formula, symmetry, case, method, remark, result
tetragonal CaAgZnSi2, I-4m2, "Mg_Ag, sublattice concentration 1/5", DFT-LDA, doubtful: it includes the strain energy of another functional's geometry, substitutional energy 0.31 eV
rhombohedral Ca2AgO6I, R3, -, DFT (PBEsol), -, calculated widest band gap in the vicinity of the Fermi level 1.562 eV; calculated energy gap between occupied and unoccupied states 1.279 eV
orthorhombic La5Si2Te, Fmmm, "V_La[0] (site 2 of 3), 32 atoms per supercell", r2SCAN meta-GGA, doubtful: this method may have relaxed the cell to another structure than the given one, DOS within ~0.4 eV of E_F 0.967 states/eV per atom
triclinic Ir2IBr5, P1, -, HSE06 hybrid DFT, -, calculated E_g 2.57 eV
monoclinic Mg2GeSi2O8, C2/m, "Ge_Mg[0], 26 atoms per supercell", DSH, -, calculated widest band gap in the vicinity of the Fermi level 4.279 eV; calculated energy gap between occupied and unoccupied states 4.279 eV
cubic Sr3MgP, Pm-3m, "Mg_Sr[0], supercell size: 40 atoms, reference: pure elements", HSE06 hybrid DFT, doubtful: it includes the strain energy of another functional's geometry, energy of formation 1.22 eV
cubic Mo3Ni, Pm-3n, "Pd_Ni, sublattice concentration 1/8", SevenNet-l3i5 (machine-learned potential), -, substitutional energy 0.64 eV
monoclinic Zn2ZrF8, C2/m, -, PET-MAD-S 1.6 (machine-learned potential), -, volume 12.7 Å³ per atom
Ag2Cu3, P4/nmm, -, vdW-DF-cx, -, calculated E_g 0.00 eV
monoclinic Zr2TiV3N8, Cm, -, r2SCAN+D3(BJ), -, enthalpy of formation -1.46 eV atom⁻¹
chalcopyrite AgAlS2, -, "Ta_Ag, sublattice concentration 1/10", HSE06 hybrid DFT, -, "unit cell dimension a 5.750 angstrom; unit-cell parameter c 10.31 angstrom; ⟨d_NN⟩ (dopant site, 4-fold coordination) 2.510 angstrom; change in average atomic volume -0.416 %"
trigonal Ba3Ti2PbO9, P-3m1, "N_O (next to 2 Ti), sublattice concentration 1/18", PBEsol0, "doubtful: the run may have ended in a false, metastable or unconverged electronic or spin state", calculated widest band gap in the vicinity of the Fermi level 1.250 eV; calculated energy gap between occupied and unoccupied states 0.000 eV
tetragonal BaRhGe3, I4mm, "(100) face, 4.5 Å slab", DFT-LDA, -, work function Φ 3.34 eV
triclinic In4N2PAs, P1, -, SOGGA, -, DOS within ~0.4 eV of E_F 0.143 states/eV per atom
rhombohedral Sr2TeBr2, R-3m, "two-dimensional (2D) nanosheet, layer count 2", optB88-vdW, -, E_vac − E_CBM 3.20 eV
orthorhombic NbCo, Pnma, "(001) face, 10.0 Å slab", GAM, -, DOS within ~0.2 eV of E_F 0.999 states/eV per atom
orthorhombic CaBi2O4, Fdd2, "(010) face, 14.9 Å slab", SOGGA, -, E_vac − E_CBM 2.68 eV
YBiO4, P2/c, -, HSE06 hybrid DFT, doubtful: this method may have relaxed the cell to another structure than the given one, calculated E_g^dir 2.561 eV
tetragonal Ag6GeSO8, I4_1/amd, "Te_Ag (5-fold site), sublattice concentration 1/12", HSE06 hybrid DFT, -, calculated widest band gap in the vicinity of the Fermi level 0.818 eV; calculated energy gap between occupied and unoccupied states 0.818 eV; total spin magnetic moment of the cell 1 Bohr magnetons; max. atomic spin moment m_s 0.386 Bohr magnetons
trigonal Mn2CoFe3, P-3m1, -, r2SCAN-L, doubtful: it includes the strain energy of another functional's geometry, enthalpy of mixing ΔH_mix from the Pm-3m end members CoFe and MnFe 43.50 meV per atom
tetragonal FeCo8, I4/mmm, "(100) face, 7.4 Å slab", r2SCAN meta-GGA, -, DOS within ~0.2 eV of E_F 0.940 states/eV per atom; spin polarisation of the electronic states near the Fermi level -73.02 %; max. atomic spin moment m_s 2.792 Bohr magnetons
Co2PtNi, I4/mmm, "(100) surface, 7.2 Å film", r2SCAN+rVV10, doubtful: it includes the strain energy of another functional's geometry, specific surface energy 2.67 J m-2
trigonal CoPdSb2, P-3m1, "(10-10) face, 6.8 Å slab", DFT (PBEsol), -, specific surface energy 1.07 J m-2
tetragonal SrPdAuSn2, P4/nmm, "(100) face, 7.0 Å slab", r2SCAN meta-GGA, -, specific surface energy 0.79 J m-2